With RPBE, we obtain for rock-salt NbC (space group Fm-3m) (at 3 GPa) (remark: without LO-TO splitting) a highest Γ-point phonon frequency of 522 cm^-1. As measured, NbC (Fm-3m) at ambient pressure has a zone-centre TO phonon of 17 THz (zone-centre optical mode, TO and LO not distinguished). Calculations on Sb2GaP2As (space group #156) with PBEsol (remark: without LO-TO splitting) yield a highest Γ-point phonon frequency of 377 cm^-1. Calculations on hcp Rh (space group P63/mmc) with MEAM (force field) (remark: without LO-TO splitting) yield a highest Γ-point phonon frequency of 319 cm^-1. With SevenNet-0 (machine-learned potential), we obtain for PtRuGeSi (space group #26) (remark: without LO-TO splitting) a highest Γ-point phonon frequency of 328 cm^-1. With LDA, we obtain for the calcium aluminum tantalum oxide Ca2AlTaO6 (space group #123) (in the unit cell of Pb2AlTaO6) (remark: without LO-TO splitting) a highest Γ-point phonon frequency of 786 cm^-1. Calculations on TlI (space group Fm-3m) with PBE (remark: without LO-TO splitting) yield a highest Γ-point phonon frequency of 42 cm^-1. When TlI (CsCl type, Pm-3m) is measured, the zone-centre TO phonon is 53 cm⁻¹ (infrared absorption). Calculations on ordered Ta0.75Nb0.25C (space group #221) (under biaxial strain of +2.4% in the (001) plane) with SevenNet-l3i5 (machine-learned potential) (remark: without LO-TO splitting) yield a highest Γ-point phonon frequency of 546 cm^-1. With MACE-MPA-0 (machine-learned potential), we obtain for the iron zinc germanide Fe6ZnGe (space group #10) (remark: without LO-TO splitting) a highest Γ-point phonon frequency of 263 cm^-1.